Simulation summary

Compound & Space group & Theory & Result \\
\hline
Na2CdPaSe4 & P2/m & r2SCAN+rVV10 shifted to the HSE06 gap & refractive index at 589 nm (nearly perpendicular to the ab plane) 2.35; refractive index at 589 nm (at 9° from a) 2.53; refractive index at 589 nm (along b) 2.55 \\
barium copper silicide (Ba$_{3}$Cu$_{2}$Si$_{4}$) & C2/m, #12 & r2SCAN & mean Bader basin volume (Ba) 27.7 Å³; mean Bader basin volume (Cu) 20.3 Å³; mean Bader basin volume (Si) 26.0 Å³ \\